Computed values

## (001) NbRh surface (space group P2/m, No. 10), thickness t = 18.0 Å
hybrid DFT (HSE06) results
calculated band gap: 0.00 eV
expt.: bulk NbRh (L1_0, P4/mmm): band gap = 0 eV (a metal, no gap)